DFT results

- Fe6AlGe (space group P4/mmm), (102) surface: DFT-r2SCAN surface energy 2.13 J/m2
- Y2PdGa (space group P21/m), (10-2) surface: DFT-r2SCAN surface energy 1.17 J/m2
- LiYMo2O8 (space group I-4), (114) surface: DFT-r2SCAN (remark: perhaps lowered by a distortion) surface energy 0.62 J/m2
- Mn3Si2Se6 (space group P-31c), (10-13) surface: DFT-r2SCAN (remark: perhaps lowered by a distortion) surface energy 0.53 J/m2